formula; symmetry; case; theory; remark; ²⁹Si isotropic hyperfine coupling constant [MHz]; A_dip(²⁹Si) (A∥ = A_iso + 2A_dip) [MHz]
diamond cubic Si; Fd-3m; Ag on Si's site next to interstitial H, charge -1, spin 1/2, about Cs symmetry, nucleus: Si with 3 Si at 2.32 to 2.36 Å and 1 Ag at 2.46 Å, with the most spin, mean of 2 alike; DD-PBE0 on HSE06 geometries; "not fully relaxed; the isotropic part lacks core polarization"; -114; -23.7